compound, space group, system, functional, remark, result
Si, -, "nearest-neighbor H_i–Au_Si pair, lowest-energy configuration for each charge state", HSE06, the spin is unsure, transition level above valence band (0/-1) 0.64 eV; pressure coefficient of the transition level's height above the valence band (0/-1) -10 meV/GPa; pressure coefficient of the transition level's depth below the conduction band (0/-1) -7 meV/GPa
TaC, Fm-3m, "isolated [100] wire in vacuum, 0.76 nm in diameter,, modeled as a periodic Ta9C9 cell of 18 atoms", PBEsol on rescaled r2SCAN geometries, this method missed its lab check on elements' work functions, work function 3.65 eV
GaP, -, "nearest-neighbor V_Ga–Te_P pair, charge +1, spin 3/2, about C3v symmetry, nucleus: P with 4 Ga at 2.36 to 2.37 Å, 3.79 Å from the atom with the most spin, mean of 3 alike", HSE06, the ground state is unsure; the isotropic part lacks core polarization, principal ³¹P hyperfine value (smallest in size) 8.24 MHz; principal ³¹P hyperfine value (middle in size) 8.65 MHz; principal ³¹P hyperfine value (largest in size) 27.5 MHz
B diffusion along the coincidence interface of Mo(110) with Ti-terminated TiN(111), -, "matched at 14:13 surface cells, rotated by 0.8°, TiN strained by 0.2% and -2.7%", PBEsol, the same calculation in r2SCAN missed its lab check; an idealized interface, segregation energy from its most stable site in bulk Mo (negative if bound) -1.87 eV
InN, -, "Fe_i, orientation-averaged, defect charge +2, spin moment 4 μ_B, neglecting scattering by free electrons and holes", PBEsol (partly with r2SCAN force constants) + T-matrix and Boltzmann transport, the same calculation in r2SCAN missed its lab check on dopants that give free carriers; the defect's scattering is probably a little low; leaves out scattering by the defect's spin or reorientation; the host's gap nearly or wholly closes in this functional, threshold defect concentration (lowering the lattice thermal conductivity at 300 K by 10%) 4.5e+18 cm⁻³; threshold defect concentration (lowering the lattice thermal conductivity at 300 K by 50%) 7.5e+19 cm⁻³
unsupported (111) nanosheet comprising 6 cationic layers of orthorhombic Pca21-HfO2, -, "polar axis c, with 1 × (OH⁻ added on the positive face and H⁺ added on the negative face), doped with 1 Ti for Hf per 45 Å² cell, dopants in the outermost cation layer at the polarization's negative face", LDA on r2SCAN+rVV10 geometries, not checked against measurements, solution energy (taking up rutile TiO2 and giving off monoclinic HfO2) 0.129 eV per Ti
the gas-phase ligand exchange Ni(acac)2 + Al(CH3)2Cl → Ni(acac)Cl + Al(acac)(CH3)2, -, acac: acetylacetonate, ωB97M-V//ωB97X-D3(BJ), -, Eckart tunneling factor at the highest transition state (100 °C) 1; Eckart tunneling factor at the highest transition state (200 °C) 1; Eckart tunneling factor at the highest transition state (300 °C) 1; Eckart tunneling factor at the highest transition state (400 °C) 1
m-ZrO2, -, "Ca_Zr, charge -1, spin 1/2, about C1 symmetry, nucleus: Zr with 7 O at 2.05 to 2.26 Å, 4.77 Å from the atom with the most spin", DD-PBE0 on HSE06 geometries, this charge is never the stable one, quadrupole coupling eQVzz/h of ⁹¹Zr -26.2 MHz; net spin on the atom (in its Voronoi cell) 0.001 electrons
"C substituting for O, with H added, near the a-Al2O3/a-InGaZn4O7 interface", -, distance from interface 1 into the amorphous InGaZn4O7: 6.6 Å, HISS, one site in one model; one charge is only metastable; the glass itself may hold the carrier; the passivant doesn't stay bonded at the defect; includes a wider rearrangement of the stack; the same calculation in HSE06 missed its lab check, transition level above valence band of amorphous InGaZn4O7 (+3/+2) 3.81 eV
HfO2, Pca21, "N on O's site next to Ta on Hf's site, charge +1, spin 1/2, on the O site with 3 Hf at a mean 2.10 Å, about C1 symmetry", DD-PBE0 on HSE06 geometries, the electron may be partly the host's own, net spin on all the Hf atoms -0.01 electrons; net spin on all the N atoms 0.82 electrons; net spin on all the O atoms 0.20 electrons; net spin on all the Ta atoms -0.01 electrons
amorphous In2O3, -, "In atom (bonded to 4 O; to 5 O without the defect; 2.43 Å from the defect) at an O vacancy (charge +2; the missing O was bonded to 3 In; nearest metals In at 2.3 Å, In at 2.4 Å, In at 3.3 Å, In at 3.4 Å and In at 4.0 Å)", r2SCAN, "not checked against measurements; a learned potential made the glass; includes a lasting rearrangement of the glass; without the cell's charged background, about 0.2 eV higher per unit of positive charge; with the core hole its sign may differ", initial-state In 1s binding-energy shift (relative to its element's mean in the defect-free film) 0.04 eV; initial-state In 1s binding-energy shift (relative to the same atom without the defect) 0.25 eV
Ti diffusion along the coincidence interface of Cu(111) with Ta-terminated WC-type TaN(0001), -, "matched at 4:3 surface cells, rotated by 30°, TaN strained by -0.6% and -0.6%", r2SCAN, this method missed its lab check; an idealized interface, migration barrier of the pair of substitutional Ti and a vacancy on Cu sites (along [-101]) 0.66 eV; migration barrier of the pair of substitutional Ti and a vacancy on Cu sites (along [1-21]) 0.66 eV
non-crystalline Ga-Zn oxide of metal composition Ga:Zn = 2:1, -, "O atom (neighbours Ga at 1.84 Å (which has 4 O), Ga at 1.87 Å (4 O), Zn at 1.99 Å (3 O); 3.4 Å from the defect) at an O vacancy (charge +1; the missing O was bonded to 2 Ga and 2 Zn; nearest metals Zn at 1.8 Å, Zn at 1.8 Å, Ga at 2.1 Å, Ga at 2.4 Å and Ga at 3.5 Å)", LAK on r2SCAN geometries, a learned potential made the glass; this form is never the stable one in HSE06, net s spin on the atom (in its PAW sphere) 0.005 electrons; net p spin on the atom (in its PAW sphere) 0.038 electrons
gas-phase reaction AlCl2(hmds) + e⁻ → AlCl2⁻ + hmds, -, hmds: bis(trimethylsilyl)amido, PBE0-D3(BJ)//ωB97X-D3(BJ), not checked against measurements, thermochemical threshold energy at 0 K 2.47 eV
SiH3N(CH3)2* dissociation to N(CH3)2* and SiH3* on the Si-terminated TaSi2(10-12) surface at a precoverage of 6.5 I nm⁻², -, surface cell area 1.53 nm², optB88-vdW//rev-vdW-DF2, "the same calculation in rev-vdW-DF2 missed its lab check on clean surfaces' barriers; the surface itself rearranges; an adsorbed state may be short-lived; it may split as it lands; the layer rearranges into a higher form than its reference, and a lower one may exist; the search may have missed a lower arrangement of the layer", activation barrier from the adsorbed reactant 3.20 eV
amorphous-phase InGaZnO4, -, "O atom (bonded to 1 In, 1 Ga and 1 Zn; 3.21 Å from the defect) at an O vacancy with one H 3.4 Å away (charge -1; as H on metal; the missing O was bonded to 3 In and 1 Ga; the metals nearest to the vacant site are Ga at 1.5 Å, Zn at 1.9 Å, Ga at 2.2 Å, Zn at 3.2 Å and Ga at 3.3 Å)", r2SCAN, "such values missed their lab check; a learned potential made the glass; metals trap two of the electrons, and in HSE06 such forms are almost never as stable as charge +1; the sign means little, as η is near 1", quadrupole coupling C_Q of ¹⁷O -5.37 MHz; field-gradient asymmetry η 0.95
wurtzite AlN, P63mc, "Be on Al's site next to a vacancy of Al, charge -1, spin 3/2, about Cs symmetry, nucleus: Al with 4 N at 1.85 to 1.90 Å, 3.79 Å from the atom with the most spin, mean of 2 alike", PBEsol on HSE06 geometries, a state with opposed spins is lower; the ground state is unsure; the isotropic part lacks core polarization, isotropic ²⁷Al hyperfine coupling a -6.27 MHz; axial ²⁷Al hyperfine coupling b (A∥ = a + 2b) 0.42 MHz
zincblende AlP, -, Mn_Al, HSE06, this method missed its lab check, highest stable charge 1 e; lowest stable charge -1 e
additional F atom in a-TaN, -, "average over simulation cells, zero-point energy not included", r2SCAN, "not checked against measurements; a most stable site has a host atom moved to another place, and a lower one may have been missed; an unconverged hop may be higher; leaves out a cell with no converged saddle; for H in metallic glasses such barriers are mostly above the measured ones; a learned potential made the glass", activation energy of diffusion 3.09 eV
pristine (110) facet of W, -, "ordered monolayer of the phosphonic acid C11H26NO3P (R-PO(OH)2 → RPO3H* + ½ H2, R = 11-aminoundecyl), molecular coverage 3.54 nm⁻², 1 per periodic cell", rev-vdW-DF2, this kind of calculation missed its lab check; such tilts were far too large, tilt of the tails from the surface normal 51 degrees
atomic I adsorbed on Si-terminated MnP-type RhSi(011) (axes b < a < c) precovered with 20.2 Rh per nm², -, surface cell area 1.58 nm², RPBE//rev-vdW-DF2, the same calculation in rev-vdW-DF2 missed its lab check on clean surfaces, adsorption energy (negative if bound) -2.95 eV; change in adsorption energy from the clean surface (positive if weaker) -1.04 eV
the reaction SiClN(CH3)2* → N(CH3)2* + SiCl* on Si-terminated Mo5Si3(110), -, -, RPBE//rev-vdW-DF2, -, activation barrier from the adsorbed reactant 0.99 eV
α-cristobalite SiO2(101) with 4.9 single silanols per nm², -, "band of the O-H stretch of weakly hydrogen-bonded OH bonded to Si (one mode per cell) at the reacting site after the step O-SiMe3* + SiH2Cl2 → O-SiH2Cl* + SiMe3Cl (earlier: SiMe3(NMe2) binds at O-H and loses NMe2 as HNMe2), 1.6 nm² cell", r2SCAN+rVV10, such values missed their lab check in r2SCAN+rVV10; the product may have lower forms, harmonic wavenumber 3743 cm-1; harmonic wavenumber with D in place of H 2725 cm-1
clean TiN(100) slab, -, "Cl atom (bonded to Si, and to Ti of the surface; one of 2 alike) of intact adsorbed SiCl2, adsorbed at an areal density of 0.86/nm²", r2SCAN ΔSCF on r2SCAN+rVV10 geometries, not checked against measurements, "core-level Cl 2p3/2 binding-energy shift (relative to Cl bonded to Si in gaseous SiCl2, after adding the adsorbate-free surface's work function) -3.42 eV; initial-state part of the Cl 2p3/2 shift (relative to Cl bonded to Si in gaseous SiCl2, after adding the adsorbate-free surface's work function) -0.95 eV; final-state (screening) part of the Cl 2p3/2 shift (relative to Cl bonded to Si in gaseous SiCl2, after adding the adsorbate-free surface's work function) -2.47 eV"